Computed values

* a-InGaZnO4 (cooling rate 270 K/ps), O atom (bonded to 1 In and 2 Ga; 3.46 Å from the defect) at interstitial H (charge +1; as a hydroxyl; nearest metals Ga at 2.3 Å, Ga at 2.5 Å, In at 3.2 Å, Ga at 3.4 Å and In at 3.5 Å): LAK on r2SCAN geometries (remark: such values missed their lab check; a learned potential made the glass; includes a lasting rearrangement of the glass) NQCC C_Q for ¹⁷O 5.08 MHz
* amorphous SiO2 with 4.1 OH/nm², reaction O-H* + Mo(C6H6)2 → O-Mo(C6H6)(C6H6·H)* at a full inhibitor layer of bis(dimethylamino)dimethylsilane (bound by SiMe2(NMe2)2 + H* → SiC4H12N* + C2H7N; 2.1 per nm²), less one molecule per cell,, cell footprint 1.45 nm², gas pressure set to 10 Pa: transition-state theory on HSE06-D3(BJ)//r2SCAN+rVV10 (remark: not checked against measurements; a spectator ligand has slipped on or left its metal; a structure isn't fully relaxed; one patch of a glass that a learned potential made; the product can fall back, so it assumes a further step that takes 1 s; the reference layer relaxed to a lower form; the slab has a lower form; with estimated vibrations) lg(r_net / s⁻¹) per site, competing pathways excluded, T = 150 °C -16.4, lg(r_net / s⁻¹) per site, competing pathways excluded, T = 250 °C -13.4, lg(r_net / s⁻¹) per site, competing pathways excluded, T = 350 °C -12.5